Computed values

According to r2SCAN+rVV10, RaPb4Se5 (space group Immm) has a nearest-neighbour bond length d(Pb–Se) of 3.03 Å and a nearest-neighbour bond length d(Ra–Se) of 3.15 Å.

At the DFT-r2SCAN level, Zr5Zn (space group C2/m) shows a nearest-neighbour bond length d(Zr–Zn) of 2.97 Å and a minimum Zr–Zr interatomic distance of 3.02 Å.

According to DFT-r2SCAN, Bi24B2O39 (space group P1) has a nearest-neighbour bond length d(B–O) of 1.48 Å and a nearest-neighbour bond length d(Bi–O) of 2.07 Å.

According to DFT-r2SCAN, YMgPt2 (space group P4/mmm) has a nearest-neighbour bond length d(Mg–Pt) of 2.80 Å and a nearest-neighbour bond length d(Y–Pt) of 2.98 Å.